{"formula": "Ta4VMn5", "sg": "P4/mmm", "xc": "r2SCAN", "total magnetic moment per atom [μ_B/atom]": 0.16}
{"formula": "Ca2YPaO6", "sg": "R3", "xc": "r2SCAN", "energy above the ground-state hull [meV per atom]": 48, "E_coh [eV per atom]": 6.82, "mass density [g/cc]": 5.54, "heat of formation with spin-orbit effects included [eV per atom]": -3.663}
{"formula": "Zr6MoRh5", "sg": "Cmmm", "xc": "r2SCAN", "ε′(633 nm)": -1.0, "imaginary part of the dielectric constant at a wavelength of 633 nm": 21}
{"formula": "Ba2AuZn5", "sg": "Cmcm", "xc": "r2SCAN", "interband ε2 at 3 eV": 8.2, "interband ε2 at 5 eV": 4.5}
{"formula": "C8H11FN6O7", "sg": "Cc", "xc": "r2SCAN+rVV10", "electron mass 19° off the [101] direction [m_e]": 11}
{"formula": "BaGa", "sg": "P-1", "xc": "r2SCAN", "first-neighbor distance r(Ga–Ga) [angstrom]": 2.59, "distance between the nearest barium and gallium atoms [angstrom]": 3.39}
{"formula": "Y2CoRu", "sg": "Fm-3m", "xc": "r2SCAN", "calculated band-gap energy [eV]": 0.00}
{"formula": "Ru2FeSi", "sg": "P4/mmm", "xc": "r2SCAN", "PDOS(EF) of ruthenium 4d orbitals per eV per atom of Ru": 0.40, "PDOS(EF) of iron 3d orbitals per eV per atom of Fe": 0.35, "PDOS(EF) of silicon 3p orbitals per eV per atom of Si": 0.10}
{"formula": "Sc3RhAl3Si2", "sg": "P-62m", "xc": "r2SCAN", "ρλ along the worst axis [×10⁻¹⁶ Ω m²]": 29.9}
{"formula": "Hf2MnPt", "sg": "P4/mmm", "xc": "r2SCAN", "total magnetic moment per atom [μ_B/atom]": 0.00}
{"formula": "Fe2CrBr8", "sg": "Cm", "xc": "r2SCAN+U+rVV10 shifted to the HSE06 gap", "refractive index in the long-wavelength limit": 2.18, "optical dielectric constant": 4.75, "real refractive index (589 nm)": 2.29, "long-wavelength birefringence": 0.249, "Δn(589 nm)": 0.595, "direct optical absorption onset E_onset at 1 μm⁻¹ [eV]": 1.50}
{"formula": "Pd4S", "sg": "P-42_1c", "xc": "r2SCAN", "average volume per atom [Å³ per atom]": 14.9}
{"formula": "MgAg7In2Sn2", "sg": "I4/mmm", "xc": "r2SCAN", "DOS at EF with SOC [per eV per atom]": 0.34}
{"formula": "Eu(SeO3)Cl", "sg": "Pnma", "xc": "r2SCAN", "n(Eu 5d) per atom summed over filled states": 1.2, "occupied Eu 5d band centre relative to the VBM [eV]": -2.63, "n(Eu 4f) per atom summed over filled states": 6.2, "occupied Eu 4f band centre relative to the VBM [eV]": -0.96, "n(Se 4p) per atom summed over filled states": 2.1, "occupied Se 4p band centre relative to the VBM [eV]": -4.58}
{"formula": "LuZn2", "sg": "Imma", "xc": "r2SCAN", "average QTAIM charge of Lu [e]": 1.57, "average QTAIM charge of Zn [e]": -0.78}
{"formula": "CaCr2F12", "sg": "P-1", "xc": "r2SCAN+U+rVV10", "magnetic ordering (Curie) temperature [K]": 4.0, "mean-field ordering temperature [K]": 6.9, "Weiss constant θ [K]": 6.9, "bandwidth of the spin-wave dispersion [meV]": 7.7, "spin stiffness D [meV Å²]": 7.4, "micromagnetic exchange stiffness [pJ/m]": 0.03}
{"formula": "Sr2AlSnS5", "sg": "Cmc2_1", "case": "119Sn Mössbauer spectrum", "xc": "r2SCAN", "tin isomer shift referenced to SnO2 or CaSnO3 [mm/s]": 2.69, "electric quadrupole splitting at the tin nucleus [mm/s]": 0.48, "EFG tensor eigenvalue Vzz for Sn [×10²¹ V/m²]": -5.72, "electric field gradient asymmetry η at the tin nucleus": 0.35}
{"formula": "Na4MnSbO6", "sg": "P1", "xc": "r2SCAN + spin-orbit coupling", "anisotropy constant K [MJ/m³]": 0.79, "magnetic anisotropy ΔE [meV per magnetic atom]": 0.67, "μ₀H_K [T]": 5.8, "magnetic hardness parameter κ": 2.93, "theoretical limit of the magnetic energy product (BH)_max [kJ/m³]": 23, "net spin magnetization [T]": 0.34}
{"formula": "ThTc4Ge2", "sg": "Cmmm", "xc": "r2SCAN", "formation energy [eV per atom]": -0.48}
{"formula": "PdAu2Sb6", "sg": "P-31m", "xc": "r2SCAN+rVV10", "remark": "metallic, and in good metals electrons carry most of the heat", "K/G": 2.53, "longitudinal elastic wave velocity (vl) [km s⁻¹]": 3.76, "vt [km s⁻¹]": 1.92, "mean sound speed [km s⁻¹]": 2.15, "Debye temperature θD [K]": 217, "κ_min [W/m·K]": 0.49}
{"formula": "BaMg2Ag", "sg": "R3m", "xc": "r2SCAN", "ε′(633 nm)": -7.7, "imaginary part of the dielectric constant at a wavelength of 633 nm": 5.2}
{"formula": "Mn2Te3", "sg": "P2_1/m", "xc": "HSE06", "calculated band-gap energy [eV]": 0.00}
{"formula": "CaHfO3", "sg": "Imma", "xc": "r2SCAN + spin-orbit coupling", "r²SCAN energy gap with spin-orbit interaction [eV]": 4.57}
{"formula": "NiRh4ZnAl2", "sg": "P4/mmm", "xc": "r2SCAN", "interband ε2 at 0.5 eV": 24, "interband ε2 at 0.75 eV": 26, "interband ε2 at 1 eV": 38, "interband ε2 at 1.25 eV": 34, "interband ε2 at 1.5 eV": 30, "interband ε2 at 2 eV": 25}
{"formula": "LiNbSeS", "sg": "P-3m1", "xc": "r2SCAN", "energy separation ΔE to the next valence band [eV]": 0.56}
{"formula": "Ba2InMoO6", "sg": "I4/mmm", "xc": "r2SCAN+U", "band gap pressure coefficient [meV/GPa]": -7.3, "calculated dE_g/d ln V [eV]": 1.13, "calculated volume deformation potential of the minimum direct band gap [eV]": 1.12, "log-log slope of magnetic moment versus volume": 0.35, "bulk modulus B [GPa]": 155}
{"formula": "Sr2MnTaO6", "sg": "C2/m", "xc": "r2SCAN+U", "remark": "Some of its fitted couplings may be false, so none of these values can be relied on", "Weiss constant θ [K]": -47}
{"formula": "Nb6WRh", "sg": "I4/mmm", "xc": "r2SCAN", "unscreened Drude plasma frequency ħω_p [eV]": 5.48, "unscreened plasma energy (minimum over polarisation directions) [eV]": 4.41, "lowest volume plasmon energy Ep [eV]": 11.39, "−ε′/ε″ (633 nm)": 0.32, "solar absorptivity of the opaque material [%]": 31, "visible light transmittance of a 10 nm film [%]": 16}
{"formula": "Bi2O2ICl", "sg": "P4mm", "xc": "r2SCAN+rVV10", "energy separation ΔE to the next valence band [eV]": 0.52}
{"formula": "MgGa2Te4", "sg": "R-3m", "xc": "r2SCAN+rVV10", "electron DOS mass mde [m_e]": 0.11, "effective conduction band density of states (300 K) [per cm³]": 9.1e+17, "ΔE to next CB [eV]": 0.61, "effective mass (holes) [m_e]": 1.5, "hole density-of-states effective mass [m_e]": 5.4, "300 K effective density of valence-band states NV [per cm³]": 3.2e+20}
{"formula": "LaPd2Ge2", "sg": "P4/nmm", "xc": "r2SCAN", "wavelength of the reflectance dip [nm]": 410, "reflectance at the dip [%]": 31}
{"formula": "Ca6Al2Bi", "sg": "Immm", "xc": "r2SCAN", "interband ε2 at 3 eV": 6.4, "interband ε2 at 5 eV": 4.7}